r2SCAN+D3(BJ) gives Cl substituting for Te in Bi2TeI [R-3m] (25% Cl) a calculated highest occupied to lowest unoccupied eigenvalue gap of 0.000 eV.
HSE06 predicts that S replacing Te (next to 2 Hf and 1 Te) in a sheet of HfTe5 (3.33% S doping) (remark: doubtful: the k-points may have missed a band edge, or a crossing of bands) has a calculated highest occupied to lowest unoccupied eigenvalue gap of 0.158 eV.
PBE+D3(BJ) gives P replacing Te (next to 3 Sb) in rhombohedral BiSb3S3Te3 [No. 160] (16.7% P doping) a calculated highest occupied to lowest unoccupied eigenvalue gap of 0.000 eV.
PBE0 predicts that F substituting for O in 2H-CuGaO2 [P63/mmc] (25% F) has a calculated highest occupied to lowest unoccupied eigenvalue gap of 0.000 eV.
LDA predicts that a neutral H interstitial defect in trigonal ZnCdMgS3 [No. 156] (24 atoms per supercell) has a calculated highest occupied to lowest unoccupied eigenvalue gap of 0.000 eV.
LDA predicts that a neutral Pd monovacancy in orthorhombic PdSeS [No. 29] (24 atoms per supercell) has a calculated highest occupied to lowest unoccupied eigenvalue gap of 0.000 eV.
PBE predicts that Ge replacing B in tetragonal Zn2BVAs4 [No. 82] (1 of 4 replaced) has a calculated highest occupied to lowest unoccupied eigenvalue gap of 0.000 eV.
LAK predicts that cubic PbSn3Te4 [No. 221] has a calculated highest occupied to lowest unoccupied eigenvalue gap of 0.174 eV.
PBEsol predicts that rhombohedral SnPbSSe [No. 160] (remark: doubtful: the k-points may have missed a band edge, or a crossing of bands) has a calculated highest occupied to lowest unoccupied eigenvalue gap of 0.082 eV.
PBEsol gives a neutral As antisite on the Sb site (site 1 of 2) in monoclinic ordered InAs0.6Sb0.4 [No. 8] (30 atoms per supercell) a calculated highest occupied to lowest unoccupied eigenvalue gap of 0.000 eV.
rSCAN gives Ti substituting for Sb (site 2 of 2) in GeBi2Sb2Te7 [P3m1] (1 in 6) a calculated highest occupied to lowest unoccupied eigenvalue gap of 0.000 eV.
r2SCAN predicts that Sn replacing Ga in chalcopyrite GaAgTe2 (1 of 8 replaced) has a calculated highest occupied to lowest unoccupied eigenvalue gap of 0.000 eV.